DFT results

With rev-vdW-DF2//r²SCAN+rVV10, we obtain for the reaction 1/2 H2(g) → H(surface) on H-saturated Ge(110) (one H bonded to each top Ge atom) after 1.5 H per nm² has been adsorbed (1.36 nm² cell) (remark: r2SCAN+rVV10 missed its lab check on metals; a rebuilt layer, which a real surface needn't reach) an average ΔE of reaction over the coverage range from zero to the present coverage of 0.32 eV.